DFT results

Q: What does transition-state theory on RPBE with PBEsol's prefactor give for a single Cu adatom on Cu(100) with 25% of the surface-layer atoms replaced by Co (remark: not checked against measurements; the added element's arrangement is assumed; the prefactor is assumed, and may be tenfold off)?
A: The exchange rate per path with a surface atom at 25 °C is 3.6 s⁻¹, the exchange rate per path with a surface atom at 100 °C is 930 s⁻¹, the exchange rate per path with a surface atom at 250 °C is 530000 s⁻¹ and the exchange rate per path with a surface atom at 400 °C is 1.8e+07 s⁻¹.

Q: What does transition-state theory on RPBE with PBEsol's prefactor give for a single Mo adatom on W(110) with Co in a quarter of its top layer (remark: not checked against measurements; the added element's arrangement is assumed; the prefactor is assumed, and may be tenfold off)?
A: The exchange rate per path with a surface atom at 25 °C is 9.5e-17 s⁻¹, the exchange rate per path with a surface atom at 100 °C is 5.1e-11 s⁻¹, the exchange rate per path with a surface atom at 250 °C is 0.00018 s⁻¹ and the exchange rate per path with a surface atom at 400 °C is 0.73 s⁻¹.

Q: What does transition-state theory on PBEsol with r²SCAN+rVV10's prefactor give for a single Co adatom on the Ta(110) surface alloy with 25 at.% In in the outermost layer (remark: not checked against measurements; functionals disagree on its spin; the added element's arrangement is assumed; the prefactor is assumed, and may be tenfold off)?
A: The exchange rate per path with a surface atom at 25 °C is 0.29 s⁻¹, the exchange rate per path with a surface atom at 100 °C is 130 s⁻¹, the exchange rate per path with a surface atom at 250 °C is 130000 s⁻¹ and the exchange rate per path with a surface atom at 400 °C is 5.8e+06 s⁻¹.